Simulation summary

1. a shorted capacitor of polar (Pca21) Hf0.5Zr0.5O2 (001) between Mo(110) electrodes, 8 cation planes thick, ordered alloy, at -2% biaxial strain, bcc Mo strained to fit the film, abrupt single-domain model, polarization counted from cubic fluorite, at the interface that the polarization points toward: r²SCAN+rVV10 (remark: not checked against measurements) number of contacts per unit area between film O and electrode Mo atoms 9.2 per nm², min. contact length (film O to electrode Mo) 2.06 angstrom, mean separation of film O and electrode Mo atoms in contact across the interface 2.12 angstrom, number of contacts per unit area between film Zr and electrode Mo atoms 15.8 per nm², min. contact length (film Zr to electrode Mo) 2.84 angstrom, mean separation of film Zr and electrode Mo atoms in contact across the interface 3.26 angstrom